DFT results

With r2SCAN+rVV10, we obtain for MgZr3Bi2 (space group P-4m2) an energy of formation of -0.30 eV per atom.

With r2SCAN+rVV10, we obtain for Ag$_{3}$WAsSe$_{3}$ (space group R3m, no. 160) a volume of 27.9 Å³ per atom.

Calculations on the (103) surface of Cu2ZrO4 (space group I41/a) with r2SCAN+U yield a surface energy of 1.69 J/m².

With HSE06 hybrid DFT, we obtain for Hg7Si12O24 (space group P6/mmm) a volume of 21.1 Å³ per atom.